Computed values

Within RPBE//rev-vdW-DF2, the surface reaction CH2C(O)CHC(CH)O* + O* ⟶ CH2C(O)CHC(C)O* + OH* on the Mo(111) slab (remark: not checked against measurements) is found to have a reaction energy E_rxn, non-interacting separate adsorbates of -0.16 eV.
Within optB88-vdW//rev-vdW-DF2, the dissociation of adsorbed NH2NH into adsorbed NH2N and H on Ru(10-15) (remark: not checked against measurements) is found to have a reaction energy E_rxn, non-interacting separate adsorbates of -0.12 eV.
Within RPBE//r2SCAN+rVV10, the reaction C4H9S* + H2 → BuSH + H* at a full inhibitor layer of butanethiol (bound by BuSH → C4H9S* + ½ H2; 5.6 per nm²) on TiN (100), bare (surface cell area 1.78 nm²) (remark: r2SCAN+rVV10 missed its lab check on layers' densities and losses) is found to have a final-state energy with products adsorbed, relative to reactants at infinite separation of 1.10 eV, an overall reaction energy, separated reactants to separated products of -0.54 eV and a byproduct desorption energy, E_des of -1.64 eV.
the step from cyclo[CH(O)CH2CH2CHCHCH2CH2CH]* and O* (initial state) to cyclo[C(O)CH2CH2CHCHCH2CH2CH]* and OH* (final state) on the Cu(111) facet was studied in rev-vdW-DF2 (remark: not checked against measurements), where its reaction energy E_rxn, non-interacting separate adsorbates equals -0.85 eV.
Within optB88-vdW//r2SCAN+rVV10, the reaction [C6H13S]* + HfCp(NMe2)3 → NMe2* + [C6H13S]Hf(C5H5)(NMe2)2 (HfCp(NMe2)3 = (cyclopentadienyl)tris(dimethylamido)hafnium) at a full inhibitor layer of hexanethiol (bound by HexSH + OH* → C6H13S* + H2O; 4.2 per nm²) on amorphous HfO2 with 6.7 OH per nm² (1.19 nm² cell) (remark: not checked against measurements; one patch of a glass that a learned potential made; other bonds change too; the separated products may be too high) is found to have an overall reaction energy, separated reactants to separated products of 1.17 eV.
Within r2SCAN+rVV10//rev-vdW-DF2, the surface dissociation step SiHF3* + * → SiHF2* + F* on Ni/Si-terminated NiSi(111) (remark: not checked against measurements) is found to have a reaction energy E_rxn, non-interacting separate adsorbates of -1.04 eV.
the AlCl3I* → AlCl3* + I* step on the Al-terminated γ-TiAl(110) slab was studied in optB88-vdW//rev-vdW-DF2 (remark: this method puts whole depositions too far uphill), where its reaction energy E_rxn, non-interacting separate adsorbates equals -0.54 eV.
hydrogen transfer from adsorbed SiHOCH(CH2N(CH3)2)(CH3) to the Ni-terminated δ-Ni2Si(100) surface (b < a < c cell) leaving adsorbed SiOCH(CH2N(CH3)2)(CH3) was studied in r2SCAN+rVV10//rev-vdW-DF2 (remark: not checked against measurements), where its reaction energy E_rxn, non-interacting separate adsorbates equals -0.25 eV.
Within rev-vdW-DF2//r2SCAN+rVV10, the etch step (*Si)SiF3 + HCl(g) → *SiH + SiClF3(g) (HCl breaking the last Si-Si back bond; once the site has reacted with 2 HF) on Si(100)-(2×1), with one H on each dimer atom (1.18 nm² cell) (remark: not checked against measurements; other bonds change too) is found to have a reaction energy to the adsorbed products, referenced to the separated reactants, excluding desorption of -0.32 eV.
Within rev-vdW-DF2, C6* (ring) → C6* (chain) on Rh(111) (chain-C6: a chain of bare carbon atoms, ring-C6: a ring of bare carbon atoms) (remark: not checked against measurements) is found to have a reaction energy E_rxn, non-interacting separate adsorbates of -0.28 eV.
splitting of CH2NH2* into co-products CH2* and NH2* on the (0001) face of cobalt was studied in rev-vdW-DF2 (remark: not checked against measurements), where its reaction energy E_rxn, non-interacting separate adsorbates equals -0.16 eV.
Within RPBE//rev-vdW-DF2, the reaction SiHF* → SiF* + H* on Si-terminated hexagonal MoSi2(10-11) (remark: not checked against measurements) is found to have a reaction energy E_rxn, non-interacting separate adsorbates of -0.42 eV.
Within optB88-vdW//rev-vdW-DF2, Br atom transfer from adsorbed SiHBr3 to the Si-terminated (112) surface of tetragonal WSi2, leaving SiHBr2* (remark: not checked against measurements) is found to have a reaction energy E_rxn, non-interacting separate adsorbates of -1.49 eV.
the reaction Ni(Cp)* → Ni* + (Cp)* on Si-terminated NiSi2(111) was studied in r2SCAN+rVV10//rev-vdW-DF2 (remark: this method puts whole depositions too far uphill), where its reaction energy E_rxn, non-interacting separate adsorbates equals 0.31 eV.
The reaction O-[C3H9Si]* + MoOCl4 → O-MoOCl3* + [C3H9Si]Cl at a full inhibitor layer of (dimethylamino)trimethylsilane (bound by SiMe3(NMe2) + H* → SiC3H9* + C2H7N; 2.8 per nm²), less one molecule per cell, on amorphous SiO2 with 4.1 OH per nm² (1.45 nm² cell) was studied in rev-vdW-DF2//r2SCAN+rVV10 (remark: not checked against measurements; one patch of a glass that a learned potential made; the slab has a lower form), where its final-state energy with products adsorbed, relative to reactants at infinite separation equals -0.01 eV and its overall reaction energy, separated reactants to separated products equals 0.08 eV.
Within HSE06-D3(BJ)//r2SCAN+rVV10, the reaction H(g) + SiH2Cl* → SiH2* + HCl(g) (abstraction by a radical) at a surface C atom at a step's edge on 4H-SiC(0001) with bilayer-height steps and H termination away from the reaction site (adjacent C-H group, surface supercell of 2.62 nm²) (remark: not checked against measurements; other bonds change too) is found to have a reaction energy ΔE, separated reactants → separated products of -0.08 eV.
Within PBE0-D3(BJ) on r2SCAN+rVV10 geometries, the reaction Si-N + H2 → Si-H + H-N of one molecule with one Si-N bond in a-SiOCN containing 11 at.% H (Si40O40N18C10H14 cell) (attack on one representative Si center with 1 O, 2 N and 1 C neighbors, breaking its 1.77 Å bond to the N that bridges 3 Si at 107° and 122° to that bond) (remark: the same calculation in r2SCAN+rVV10 missed its lab check on reaction energies; the glass is a bond-switching model; the attacked bond doesn't fully break) is found to have a reaction energy relative to the gas-phase molecule and the pristine glass (negative = exothermic) of 1.25 eV.
the reaction CHCN* → CH* + CN* on Si-terminated CoSi2(111) was studied in RPBE//rev-vdW-DF2 (remark: not checked against measurements), where its reaction energy E_rxn, non-interacting separate adsorbates equals 0.99 eV.
the reaction Pt(MeCp)(CH3)3* + H* → Pt(MeCp)(CH3)2* + CH4* on Si-terminated PtSi(011) (axes b < a < c) was studied in optB88-vdW//rev-vdW-DF2 (remark: this method puts whole depositions too far uphill), where its reaction energy E_rxn, non-interacting separate adsorbates equals -1.79 eV.
SiFI2(a) → SiI2(a) + F(a) on the Si-terminated (110) face of Mo3Si was studied in r2SCAN+rVV10//rev-vdW-DF2 (remark: not checked against measurements), where its reaction energy E_rxn, non-interacting separate adsorbates equals 0.53 eV.
Within rev-vdW-DF2, the reaction Al(CH3CH(CH2)CH3)I2* → Al(CH3CH(CH2)CH3)I* + I* on Al-terminated θ-CuAl2(001) (remark: this method puts whole depositions too far uphill) is found to have a reaction energy E_rxn, non-interacting separate adsorbates of 0.08 eV.
the reaction CCCC* → 2 C2* on Si-terminated C54-TiSi2(111) was studied in RPBE//rev-vdW-DF2 (remark: not checked against measurements; the surface itself rearranges), where its reaction energy E_rxn, non-interacting separate adsorbates equals 0.27 eV.
Within r2SCAN+rVV10//rev-vdW-DF2, the reaction cyclo[C(C)CCHCHCH]* → CCHCHCHCC* on Ir(111) (remark: not checked against measurements) is found to have a reaction energy E_rxn, non-interacting separate adsorbates of -0.30 eV.
the reaction Al(CH3)* → Al* + CH3* on Al/Sc-terminated Al3Sc(111) precovered with 13.8 Al per nm² (1.16 nm² cell) was studied in r2SCAN+rVV10//rev-vdW-DF2 (remark: this method puts whole depositions too far uphill), where its reaction energy E_rxn, non-interacting separate adsorbates equals 0.44 eV.